DFT results

formula & symmetry & functional & result \\
\hline
Mn7F16(11-23) surface & R-3 & r²SCAN+U & valence band maximum below the vacuum level 6.6 eV \\
GeI3(10-17) surface & R-3 & r²SCAN+rVV10 & surface formation energy 0.1 J/m² \\